trigonal Sn<sub>3</sub>SSe<sub>2</sub> in P-3m1, (10-10) face, 7.2 Å film by HSE => E<sub>vac</sub> − E<sub>CBM</sub> 4.11 eV
antifluorite Li<sub>2</sub>Te, (111) face, 3.7 Å film by HSE06@PBE => E<sub>vac</sub> − E<sub>CBM</sub> 1.43 eV
In3PAsSb in Imm2, (010) surface, 6.5 Å film by GGA-PBEsol => E<sub>vac</sub> − E<sub>CBM</sub> 4.61 eV
rutile GeO<sub>2</sub> in P4<sub>2</sub>/mnm, (001) face, 7.2 Å film by LDA => E<sub>vac</sub> − E<sub>CBM</sub> 6.78 eV
ordered BiSbSe<sub>1.5</sub>Te<sub>1.5</sub>, neutral vacant Te site (next to 3 Bi) in a sheet, 20-atom cell by GGA-PBE (remark: doubtful) => E<sub>vac</sub> − E<sub>CBM</sub> 4.64 eV
monoclinic ordered W<sub>0.5</sub>Mo<sub>0.5</sub>Te<sub>2</sub> in Cm, isolated sheet, 2 layers by r²SCAN+D3(BJ) (remark: doubtful) => E<sub>vac</sub> − E<sub>CBM</sub> 3.83 eV
thenardite (Na<sub>2</sub>SO<sub>4</sub>), (010) face, 11.9 Å film by LDA => E<sub>vac</sub> − E<sub>CBM</sub> 2.22 eV
tetragonal SnTiO<sub>4</sub> in I-4m2, (100) face, 5.8 Å film by GGA-PBEsol => E<sub>vac</sub> − E<sub>CBM</sub> 4.29 eV
2H-SnS2 in P-3m1, sheet, 3 layers by rVV10 => E<sub>vac</sub> − E<sub>CBM</sub> 5.52 eV; vs expt.: SnS2 (P-3m1): electron affinity = 4.16 eV (single crystal, 300 K, slight surface contamination, possible band bending, XPS and IPES)
cubic GaAgCs<sub>2</sub>F<sub>6</sub> in Fm-3m, (110) face, 6.4 Å film by GGA-PBE => E<sub>vac</sub> − E<sub>CBM</sub> 3.60 eV
monoclinic ordered In<sub>0.5</sub>Ga<sub>0.5</sub>Se in Cm, isolated sheet, 2 layers by HSE06@PBE => E<sub>vac</sub> − E<sub>CBM</sub> 4.08 eV
monoclinic Li<sub>3</sub>Na<sub>3</sub>Cl<sub>4</sub>I<sub>2</sub> in P2/m, (110) face, 6.9 Å film by GGA-PBEsol => E<sub>vac</sub> − E<sub>CBM</sub> 2.05 eV